DFT results

PBEsol gives Fe6CoNi5Pt2 [#38] (remark: doubtful: the cell and its end members may not have kept one structure) an enthalpy of mixing ΔH_mix from the I4mm end members Fe3Co3Pt and Fe3Ni3Pt of 12.98 meV per atom.